orthorhombic Zn5AgSr2 in Cmcm by r2SCAN → intraband plasma frequency 3.73 eV, Fermi-surface rms average of v_F 4.91 ×10⁵ m/s, ρ_0 × λ 19.0 ×10⁻¹⁶ Ω m², minimum plasma frequency 3.05 eV, maximum plasma frequency 4.03 eV, ρλ along the most favorable axis 16.3 ×10⁻¹⁶ Ω m²
K4U3HfS8 in R-3m by r2SCAN+rVV10 → theoretical energy gap 0.00 eV
monoclinic Au2PdV in P21/m by r2SCAN → ρλ along the worst axis 33.3 ×10⁻¹⁶ Ω m²
BaZnAs in C2/m by r2SCAN+rVV10 → volume 28.9 Å³/atom